With r2SCAN+U, we obtain for Rb2MnV2O7 (No. 136) a bandgap pressure coefficient αP of -4.2 meV/GPa, a calculated volumetric deformation potential of the energy gap of 0.15 eV, a calculated aV (lowest direct gap) of 0.07 eV, a slope of ln(magnetic moment) vs. ln(volume) of 0.04 and a bulk modulus under hydrostatic loading of 36.7 GPa.
Calculations on Pd9In2Te (P4/mmm) with DFT (r2SCAN) yield a real dielectric function ε1(633 nm) of -6.2 and an imaginary part of the dielectric constant at a wavelength of 633 nm of 28.
Calculations on Ba3Al(BO3)3 (R-3) with DFT (r2SCAN) yield a B quadrupolar coupling magnitude of 2.70 MHz and a highest pure quadrupole resonance frequency of boron of 1.35 MHz.
With r2SCAN+U, we obtain for Sr3LaFe4O12 (No. 229) an E_f of -2.4 eV per atom.
With r2SCAN + spin-orbit coupling, we obtain for CrCo2Ru (No. 123) a magnetocrystalline anisotropy K of -2.38 MJ/m³, an anisotropy energy E_ani of -0.24 meV per magnetic atom and a spin contribution to the magnetization of 0.37 T.
With DFT (r2SCAN), we obtain for MgPtAl3 (No. 62) an avg. Bader vol. (Mg) of 7.4 Å3, an avg. Bader vol. (Pt) of 39.4 Å3 and an avg. Bader vol. (Al) of 14.0 Å3.
Calculations on Ce2Ni7P4 (No. 31) with DFT (r2SCAN) yield a max. atomic-sphere spin moment ms of 0.59 μ_B, an average spin splitting in the highest 1 eV of occupied states of 0.010 eV, a splitting between spin-up and spin-down bands averaged over the bottom 1 eV of empty states of 0.008 eV, a highest degree of spin polarisation of an electric current of 6 % and a total energy of the lowest non-AM ordering minus that of the lowest AM ordering of 1.2 meV per magnetic atom.
Calculations on La2Pt2Zn (No. 127) with DFT (r2SCAN) yield a reflectance at a wavelength of 450 nm of 46 %, a reflectance at a wavelength of 550 nm of 45 %, a reflectance at a wavelength of 633 nm of 53 % and a reflectance at a wavelength of 650 nm of 54 %.
Calculations on NaCaLaH6 (No. 143) with r2SCAN shifted to the HSE06 gap yield a refractive index in the long-wavelength limit of 2.00, an ε∞ of 3.99, an index of refraction n for 589 nm light of 2.07, a birefringence in the long-wavelength limit of 0.021, a Δn at 589 nm of 0.013 and a νd of 18.
With r2SCAN+U, we obtain for CaMnO2 (No. 227) an energy above the ground-state hull of 24 meV per atom and a mass per unit volume of 4.28 g/cc.
With DFT (r2SCAN), we obtain for Rb3PuO4(OH)2·H2O (P21/c) a compression modulus of 29 GPa.
With DFT (r2SCAN), we obtain for Ca4Au3Ge (I4/mmm) an ε2 at 0.5 eV excluding the intraband (Drude) term of 57, an ε2 at 0.75 eV excluding the intraband (Drude) term of 36, an ε2 at 1 eV excluding the intraband (Drude) term of 49, an ε2 at 1.25 eV excluding the intraband (Drude) term of 44, an ε2 at 1.5 eV excluding the intraband (Drude) term of 25 and an ε2 at 2 eV excluding the intraband (Drude) term of 7.1.
Calculations on Mg2SbN (No. 194) with DFT (r2SCAN) yield a C_abs/V of a small sphere in water (400–700 nm) of 22 μm²/μm³ and a C_abs/V of a small sphere in water (700–1350 nm) of 4.0 μm²/μm³.
Calculations on ternary skutterudite Rh2Ge3Se3 (R-3) with DFT (r2SCAN) yield a compression modulus of 110 GPa.
With DFT (r2SCAN), we obtain for CaBi2TeO8 (No. 65) a reflectance at a wavelength of 450 nm of 21 %, a reflectance at a wavelength of 550 nm of 15 %, a reflectance at a wavelength of 633 nm of 14 % and a reflectance at a wavelength of 650 nm of 13 %.
Calculations on the 119Sn Mössbauer resonance in KSnAsTe3 (No. 11) with r2SCAN+rVV10 yield a tin isomer shift referenced to SnO2 or CaSnO3 of 2.76 mm/s, a Mössbauer quadrupole splitting of tin of 0.77 mm/s, a principal EFG component Vzz at the Sn site of -9.19 ×10²¹ V/m² and an asymmetry parameter of the electric field gradient at Sn of 0.25.
Calculations on Ca3Pd4Si4 (I-43m) with DFT (r2SCAN) yield a shortest Pd–Si bond length of 2.30 Å and a shortest Ca–Si bond length of 3.08 Å.
With DFT (r2SCAN), we obtain for Ba2CuPO (P21/m) a b-axis electron effective mass of 0.43 mₑ, a me* (5° from [101]) of 0.68 mₑ and a me* (9° from [10−1]) of 2.1 mₑ.
With DFT (r2SCAN), we obtain for Ba4RhIn (C2/c) a number of electrons in occupied 5p states per Ba atom of 6.0, a centre of gravity of the occupied Ba 5p states with respect to the Fermi energy of -14.29 eV, a number of electrons in occupied 4d states per Rh atom of 9.0, a centre of gravity of the occupied Rh 4d states with respect to the Fermi energy of -1.92 eV, a number of electrons in occupied 5s states per In atom of 1.7 and a centre of gravity of the occupied In 5s states with respect to the Fermi energy of -4.92 eV.
With r2SCAN+rVV10, we obtain for Rb2Sc2Bi2S (I4/mmm) a reflectance at a wavelength of 450 nm of 38 %, a reflectance at a wavelength of 550 nm of 37 %, a reflectance at a wavelength of 633 nm of 31 % and a reflectance at a wavelength of 650 nm of 32 %.
Calculations on CdZnAsBr (No. 160) with r2SCAN+rVV10 yield a solar absorptance of an opaque sample of 76 %, a daylight transmission at 10 nm thickness of 68 %, a spectral width of the hyperbolic regime of 0.00 eV and a mean ε2 over 800–2500 nm (interband only, no Drude term) of 0.54.
Calculations on C3H8N2O (No. 14) with r2SCAN+rVV10 shifted to the HSE06 gap yield a refractive index at 589 nm nearly parallel to a* of 1.54, a refractive index at 589 nm for light polarized along b of 1.58 and a n(589 nm) at 6° from c of 1.63.
With DFT (r2SCAN), we obtain for MgPd5As (No. 123) a CIELAB lightness L* of 82, an a* of 2, a CIELAB b* of 3 and a CIE 1976 a,b chroma of 4.
With DFT (r2SCAN), we obtain for Mg4Pt5Cu (P4/mmm) a density of states at the Fermi level with spin-orbit coupling of 0.27 per eV per atom and an E_coh (SOC) of 4.37 eV per atom.